Computed values

P42/nmc-phase ZrO2 whose cation sites are 3.12% Ca and whose O sites are 1.56% vacant, the vacancies compensating the dopant, epitaxially strained to the (111) plane of the polar phase at +3% biaxial strain, in its own lowest-energy orientation, single Zr31CaO63 SQS | r2SCAN+rVV10 (remark: the tetragonal cell is distorted, and is tetragonal only on average) | average Bader charge of Ca: 1.59 e | average Bader charge of Zr: 2.69 e | average Bader charge of O: -1.35 e